Calculated properties

crystal; symmetry; functional; remark; alloy formation enthalpy from the P-43m parent compounds Ga4PBi3 and Ga4PSb3 [meV per atom]
Ga4PBiSb2; P-42m; HSE; doubtful: it includes the strain energy of another functional's geometry; 4.890